DFT (r2SCAN) gives an O atom (bonded to 1 In, 1 Ga and 2 Zn; to 1 In, 1 Ga and 1 Zn without the defect; 3.83 Å from the defect) at an O vacancy (charge +2; the missing O was bonded to 2 Ga and 1 Zn; nearest metals Ga at 1.4 Å, Zn at 2.2 Å, Ga at 2.5 Å, Zn at 2.7 Å and Zn at 2.8 Å) in amorphous In-Ga-Zn oxide (In:Ga:Zn = 2:1:3) (remark: not checked against measurements; a learned potential made the glass; includes a lasting rearrangement of the glass; without the cell's charged background, about 0.2 eV higher per unit of positive charge; with the core hole its sign may differ) an initial-state contribution to the O 1s binding energy shift from the average over O atoms in the defect-free film of -0.02 eV and an initial-state O 1s core-level shift (CLS) from the same atom's binding energy in the pristine structure of 0.03 eV.
DFT (r2SCAN) gives an O atom (neighbours Zn at 1.99 Å (which has 4 O), In at 2.07 Å (6 O), In at 2.11 Å (6 O), In at 2.61 Å (5 O); 2.44 Å from the defect) at interstitial H (charge -1; as H on metal; nearest metals In at 1.8 Å, In at 1.9 Å, Zn at 3.0 Å, In at 3.2 Å and Ga at 3.2 Å) in amorphous In-Ga-Zn oxide (In:Ga:Zn = 3:2:1) (remark: not checked against measurements; a learned potential made the glass; usually not the lowest form at this charge; includes a lasting rearrangement of the glass; without the cell's charged background, about 0.2 eV higher per unit of positive charge; with the core hole its sign may differ) an initial-state contribution to the O 1s binding energy shift from the average over O atoms in the defect-free film of 0.03 eV and an initial-state O 1s core-level shift (CLS) from the same atom's binding energy in the pristine structure of -0.39 eV.
DFT (r2SCAN) predicts that an O atom (bonded to 2 In and 2 Zn; to 2 In and 3 Zn without the defect; 2.78 Å from the defect) at an O vacancy (charge +2; the missing O was bonded to 1 In and 2 Zn; nearest metals In at 2.2 Å, Zn at 2.7 Å, Zn at 2.8 Å, Zn at 2.8 Å and Zn at 3.0 Å) in amorphous In-Ga-Zn-O (In:Ga:Zn = 5:1:6) (remark: not checked against measurements; a learned potential made the glass; includes a lasting rearrangement of the glass; without the cell's charged background, about 0.2 eV higher per unit of positive charge; with the core hole its sign may differ) has an initial-state contribution to the O 1s binding energy shift from the average over O atoms in the defect-free film of 0.07 eV and an initial-state O 1s core-level shift (CLS) from the same atom's binding energy in the pristine structure of 0.01 eV.
DFT (r2SCAN) predicts that an O atom (bonded to 1 In, 1 Ga and 2 Zn; 3.04 Å from the defect) at an O vacancy with one H 2.8 Å away (charge -1; as H on metal; the missing O was bonded to 3 In; the metals nearest to the vacant site are In at 1.9 Å, In at 2.0 Å, In at 2.5 Å, In at 3.1 Å and In at 3.2 Å) in amorphous In-Ga-Zn-O (In:Ga:Zn = 4:2:3) (remark: not checked against measurements; a learned potential made the glass; metals trap two of the electrons, and in HSE06 such forms are almost never as stable as charge +1; without the cell's charged background, about 0.2 eV higher per unit of positive charge; with the core hole its sign may differ) has an initial-state contribution to the O 1s binding energy shift from the average over O atoms in the defect-free film of -0.02 eV and an initial-state O 1s core-level shift (CLS) from the same atom's binding energy in the pristine structure of 0.13 eV.
DFT (r2SCAN) predicts that an O atom (bonded to 2 In and 1 Ga; to 3 In and 1 Ga without the defect; 2.24 Å from the defect) at an O vacancy (charge +2; the missing O was bonded to 1 In and 2 Ga; nearest metals Ga at 2.1 Å, In at 2.1 Å, Ga at 2.2 Å, Ga at 2.6 Å and Ga at 3.4 Å) in a-InGaO (In:Ga = 1:2) (remark: not checked against measurements; a learned potential made the glass; without the cell's charged background, about 0.2 eV higher per unit of positive charge; with the core hole its sign may differ) has an initial-state contribution to the O 1s binding energy shift from the average over O atoms in the defect-free film of 0.12 eV and an initial-state O 1s core-level shift (CLS) from the same atom's binding energy in the pristine structure of 0.27 eV.
DFT (r2SCAN) gives an O atom (bonded to 3 In and 1 Zn; 3.57 Å from the defect) at an O vacancy (charge +2; the missing O was bonded to 4 In; nearest metals In at 2.3 Å, In at 2.4 Å, In at 2.5 Å, In at 2.6 Å and Ga at 3.5 Å) in amorphous In-Ga-Zn-O (In:Ga:Zn = 3:1:2) (remark: not checked against measurements; a learned potential made the glass; without the cell's charged background, about 0.2 eV higher per unit of positive charge; with the core hole its sign may differ) an initial-state contribution to the O 1s binding energy shift from the average over O atoms in the defect-free film of -0.27 eV and an initial-state O 1s core-level shift (CLS) from the same atom's binding energy in the pristine structure of 0.12 eV.
DFT (r2SCAN) predicts that an O atom (neighbours Ga at 1.88 Å (which has 4 O), Zn at 1.97 Å (4 O), Zn at 2.01 Å (3 O), Zn at 2.03 Å (4 O); 3.19 Å from the defect) at an O vacancy (charge +2; the missing O was bonded to 2 Ga and 1 Zn; nearest metals Zn at 2.3 Å, Ga at 2.9 Å, Ga at 2.9 Å, Zn at 3.0 Å and Zn at 3.2 Å) in a-GaZnO (Ga:Zn = 1:5) (remark: not checked against measurements; a learned potential made the glass; includes a lasting rearrangement of the glass; without the cell's charged background, about 0.2 eV higher per unit of positive charge; with the core hole its sign may differ) has an initial-state contribution to the O 1s binding energy shift from the average over O atoms in the defect-free film of 0.41 eV and an initial-state O 1s core-level shift (CLS) from the same atom's binding energy in the pristine structure of 0.85 eV.
DFT (r2SCAN) predicts that an O atom (bonded to 3 In and 1 Zn; 2.88 Å from the defect) at an O vacancy holding one H (charge +1; as H on metal; the missing O was bonded to 3 In and 1 Zn; nearest metals In at 2.2 Å, In at 2.3 Å, Zn at 2.7 Å, In at 2.7 Å and Zn at 3.6 Å) in amorphous In-Ga-Zn oxide (In:Ga:Zn = 10:1:1) (remark: not checked against measurements; a learned potential made the glass; without the cell's charged background, about 0.2 eV higher per unit of positive charge; with the core hole its sign may differ) has an initial-state contribution to the O 1s binding energy shift from the average over O atoms in the defect-free film of 0.24 eV and an initial-state O 1s core-level shift (CLS) from the same atom's binding energy in the pristine structure of 0.01 eV.
DFT (r2SCAN) predicts that an O atom (bonded to 1 In, 1 Ga and 1 Zn; 3.48 Å from the defect) at interstitial H (charge +1; as a hydroxyl; nearest metals Zn at 2.3 Å, Zn at 2.4 Å, Ga at 2.8 Å, Zn at 3.1 Å and Ga at 3.2 Å) in amorphous In-Ga-Zn-O (In:Ga:Zn = 1:1:2) (remark: not checked against measurements; a learned potential made the glass; without the cell's charged background, about 0.2 eV higher per unit of positive charge; with the core hole its sign may differ) has an initial-state contribution to the O 1s binding energy shift from the average over O atoms in the defect-free film of -0.17 eV and an initial-state O 1s core-level shift (CLS) from the same atom's binding energy in the pristine structure of 0.05 eV.
DFT (r2SCAN) gives an O atom (bonded to 1 Ga and 3 Zn; 2.93 Å from the defect) at an O vacancy holding one H (charge -1; as H on metal; the missing O was bonded to 1 Ga and 2 Zn; nearest metals Zn at 1.4 Å, Ga at 1.6 Å, Zn at 2.3 Å, Zn at 3.2 Å and Zn at 3.3 Å) in a-GaZnO (Ga:Zn = 1:2) (remark: not checked against measurements; a learned potential made the glass; metals trap two of the electrons, and in HSE06 such forms are almost never as stable as charge +1; without the cell's charged background, about 0.2 eV higher per unit of positive charge; with the core hole its sign may differ) an initial-state contribution to the O 1s binding energy shift from the average over O atoms in the defect-free film of 0.20 eV and an initial-state O 1s core-level shift (CLS) from the same atom's binding energy in the pristine structure of -0.09 eV.
DFT (r2SCAN) gives an O atom (bonded to 1 In, 1 Ga and 1 Zn; 3.16 Å from the defect) at interstitial H (charge -1; as H on metal; nearest metals Zn at 1.6 Å, Zn at 1.8 Å, Zn at 2.9 Å, In at 3.3 Å and Ga at 3.5 Å) in amorphous In-Ga-Zn-O (In:Ga:Zn = 1:2:1) (remark: not checked against measurements; a learned potential made the glass; usually not the lowest form at this charge; includes a lasting rearrangement of the glass; without the cell's charged background, about 0.2 eV higher per unit of positive charge; with the core hole its sign may differ) an initial-state contribution to the O 1s binding energy shift from the average over O atoms in the defect-free film of -0.57 eV and an initial-state O 1s core-level shift (CLS) from the same atom's binding energy in the pristine structure of 0.05 eV.
DFT (r2SCAN) gives an O atom (bonded to 3 Ga; 2.90 Å from the defect) at an O vacancy (charge +2; the missing O was bonded to 3 Ga; nearest metals Ga at 2.1 Å, Ga at 2.1 Å, Ga at 2.2 Å, Ga at 3.1 Å and Ga at 3.1 Å) in am-Ga<sub>2</sub>O<sub>3</sub> (remark: not checked against measurements; a learned potential made the glass; without the cell's charged background, about 0.2 eV higher per unit of positive charge; with the core hole its sign may differ) an initial-state contribution to the O 1s binding energy shift from the average over O atoms in the defect-free film of 0.35 eV and an initial-state O 1s core-level shift (CLS) from the same atom's binding energy in the pristine structure of 0.40 eV.
DFT (r2SCAN) predicts that an O atom (bonded to 1 In and 3 Zn; 3.10 Å from the defect) at an O vacancy (charge 0; the missing O was bonded to 1 In and 3 Zn; nearest metals In at 1.7 Å, Zn at 1.8 Å, Zn at 2.1 Å, Zn at 2.5 Å and In at 3.3 Å) in amorphous In-Zn oxide (In:Zn = 1:3) (remark: not checked against measurements; a learned potential made the glass; it may ionize in a larger cell; with the core hole its sign may differ) has an initial-state contribution to the O 1s binding energy shift from the average over O atoms in the defect-free film of 0.01 eV and an initial-state O 1s core-level shift (CLS) from the same atom's binding energy in the pristine structure of -0.41 eV.
DFT (r2SCAN) predicts that an O atom (bonded to 2 Ga and 1 Zn; 3.99 Å from the defect) at interstitial H (charge -1; as H on metal; nearest metals Ga at 1.5 Å, Zn at 2.1 Å, Ga at 2.7 Å, Zn at 2.9 Å and Ga at 3.1 Å) in a-GaZnO (Ga:Zn = 1:1) (remark: not checked against measurements; a learned potential made the glass; usually not the lowest form at this charge; without the cell's charged background, about 0.2 eV higher per unit of positive charge; with the core hole its sign may differ) has an initial-state contribution to the O 1s binding energy shift from the average over O atoms in the defect-free film of 0.34 eV and an initial-state O 1s core-level shift (CLS) from the same atom's binding energy in the pristine structure of -0.10 eV.
DFT (r2SCAN) gives an O atom (bonded to 3 In and 1 Zn; 3.59 Å from the defect) at an O vacancy holding one H (charge +1; as H on metal; the missing O was bonded to 3 In and 1 Zn; nearest metals Zn at 2.0 Å, In at 2.1 Å, In at 2.2 Å, In at 2.8 Å and In at 3.5 Å) in a-InZnO (In:Zn = 2:1) (remark: not checked against measurements; a learned potential made the glass; without the cell's charged background, about 0.2 eV higher per unit of positive charge; with the core hole its sign may differ) an initial-state contribution to the O 1s binding energy shift from the average over O atoms in the defect-free film of 0.20 eV and an initial-state O 1s core-level shift (CLS) from the same atom's binding energy in the pristine structure of 0.07 eV.
DFT (r2SCAN) predicts that an O atom (bonded to 2 In and 1 Zn; 2.76 Å from the defect) at interstitial H (charge +1; as a hydroxyl; nearest metals Zn at 2.5 Å, Ga at 2.6 Å, In at 2.6 Å, In at 2.7 Å and In at 2.7 Å) in amorphous In-Ga-Zn-O (In:Ga:Zn = 2:3:1) (remark: not checked against measurements; a learned potential made the glass; without the cell's charged background, about 0.2 eV higher per unit of positive charge; with the core hole its sign may differ) has an initial-state contribution to the O 1s binding energy shift from the average over O atoms in the defect-free film of -0.36 eV and an initial-state O 1s core-level shift (CLS) from the same atom's binding energy in the pristine structure of 0.06 eV.
DFT (r2SCAN) gives an O atom (bonded to 3 Ga; 2.73 Å from the defect) at an O vacancy (charge +2; the missing O was bonded to 1 In and 3 Ga; nearest metals Ga at 2.1 Å, Ga at 2.2 Å, Ga at 2.3 Å, In at 2.5 Å and Ga at 3.1 Å) in amorphous In-Ga-Zn-O (In:Ga:Zn = 1:4:1) (remark: not checked against measurements; a learned potential made the glass; includes a lasting rearrangement of the glass; without the cell's charged background, about 0.2 eV higher per unit of positive charge; with the core hole its sign may differ) an initial-state contribution to the O 1s binding energy shift from the average over O atoms in the defect-free film of 0.89 eV and an initial-state O 1s core-level shift (CLS) from the same atom's binding energy in the pristine structure of 0.58 eV.
DFT (r2SCAN) gives an O atom (bonded to 2 In and 1 Ga; 3.07 Å from the defect) at interstitial H (charge -1; as a hydroxyl; nearest metals Ga at 2.6 Å, Ga at 2.7 Å, In at 2.9 Å, Ga at 3.0 Å and Ga at 3.4 Å) in am-InGaZnO<sub>4</sub> (remark: not checked against measurements; a learned potential made the glass; metals trap two of the electrons, and in HSE06 such forms are almost never as stable as charge +1; includes a lasting rearrangement of the glass; without the cell's charged background, about 0.2 eV higher per unit of positive charge; with the core hole its sign may differ) an initial-state contribution to the O 1s binding energy shift from the average over O atoms in the defect-free film of -0.26 eV and an initial-state O 1s core-level shift (CLS) from the same atom's binding energy in the pristine structure of 0.11 eV.
DFT (r2SCAN) gives an O atom (bonded to 3 In; 3.54 Å from the defect) at interstitial H (charge -1; as a hydroxyl; nearest metals Zn at 2.6 Å, In at 2.6 Å, Ga at 2.6 Å, Zn at 2.6 Å and Ga at 2.7 Å) in amorphous In-Ga-Zn-O (In:Ga:Zn = 5:1:3) (remark: not checked against measurements; a learned potential made the glass; it may ionize in a larger cell; metals trap two of the electrons, and in HSE06 such forms are almost never as stable as charge +1; includes a lasting rearrangement of the glass; without the cell's charged background, about 0.2 eV higher per unit of positive charge; with the core hole its sign may differ) an initial-state contribution to the O 1s binding energy shift from the average over O atoms in the defect-free film of -0.56 eV and an initial-state O 1s core-level shift (CLS) from the same atom's binding energy in the pristine structure of -0.16 eV.
DFT (r2SCAN) gives an O atom (bonded to 4 In; to 2 In and 1 Ga without the defect; 2.53 Å from the defect) at interstitial H (charge -1; as H on metal; nearest metals Ga at 1.8 Å, In at 1.9 Å, In at 3.0 Å, In at 3.6 Å and In at 3.7 Å) in a-InGaO (In:Ga = 1:1) (remark: not checked against measurements; a learned potential made the glass; usually not the lowest form at this charge; includes a lasting rearrangement of the glass; without the cell's charged background, about 0.2 eV higher per unit of positive charge; with the core hole its sign may differ) an initial-state contribution to the O 1s binding energy shift from the average over O atoms in the defect-free film of -0.69 eV and an initial-state O 1s core-level shift (CLS) from the same atom's binding energy in the pristine structure of -0.42 eV.
DFT (r2SCAN) predicts that an O atom (neighbours In at 2.05 Å (which has 4 O), In at 2.12 Å (6 O), In at 2.15 Å (6 O); 2.65 Å from the defect) at interstitial H (charge -1; as H on metal; nearest metals In at 2.0 Å, In at 2.1 Å, In at 2.1 Å, In at 2.4 Å and In at 4.0 Å) in a-InGaO (In:Ga = 3:1) (remark: not checked against measurements; a learned potential made the glass; usually not the lowest form at this charge; without the cell's charged background, about 0.2 eV higher per unit of positive charge; with the core hole its sign may differ) has an initial-state contribution to the O 1s binding energy shift from the average over O atoms in the defect-free film of 0.04 eV and an initial-state O 1s core-level shift (CLS) from the same atom's binding energy in the pristine structure of -0.32 eV.
DFT (r2SCAN) gives an O atom (bonded to 1 In and 3 Zn; 3.22 Å from the defect) at an O vacancy (charge 0; the missing O was bonded to 2 In and 2 Zn; nearest metals Zn at 1.7 Å, In at 2.1 Å, In at 2.1 Å, Zn at 2.7 Å and Zn at 3.3 Å) in amorphous In-Zn oxide (In:Zn = 1:2) (remark: not checked against measurements; a learned potential made the glass; it may ionize in a larger cell; with the core hole its sign may differ) an initial-state contribution to the O 1s binding energy shift from the average over O atoms in the defect-free film of -0.12 eV and an initial-state O 1s core-level shift (CLS) from the same atom's binding energy in the pristine structure of -0.04 eV.
DFT (r2SCAN) predicts that an O atom (bonded to 1 In and 2 Ga; 3.86 Å from the defect) at interstitial H (charge -1; as H on metal; nearest metals In at 1.8 Å, In at 1.8 Å, Ga at 3.0 Å, Ga at 3.1 Å and In at 3.3 Å) in a-InGaO (In:Ga = 2:1) (remark: not checked against measurements; a learned potential made the glass; usually not the lowest form at this charge; without the cell's charged background, about 0.2 eV higher per unit of positive charge; with the core hole its sign may differ) has an initial-state contribution to the O 1s binding energy shift from the average over O atoms in the defect-free film of -0.05 eV and an initial-state O 1s core-level shift (CLS) from the same atom's binding energy in the pristine structure of 0.08 eV.
DFT (r2SCAN) gives an O atom (bonded to 2 Ga and 1 Zn; 2.12 Å from the defect) at an O vacancy holding two H (charge +2; as one H on metal and a hydroxyl; the missing O was bonded to 2 In and 1 Zn; nearest metals In at 1.8 Å, Zn at 2.5 Å, Zn at 2.7 Å, In at 2.8 Å and Zn at 3.2 Å) in amorphous In-Ga-Zn-O (In:Ga:Zn = 2:1:2) (remark: not checked against measurements; a learned potential made the glass; the structure isn't a minimum in HSE06; includes a lasting rearrangement of the glass; without the cell's charged background, about 0.2 eV higher per unit of positive charge; with the core hole its sign may differ) an initial-state contribution to the O 1s binding energy shift from the average over O atoms in the defect-free film of 0.43 eV and an initial-state O 1s core-level shift (CLS) from the same atom's binding energy in the pristine structure of 0.15 eV.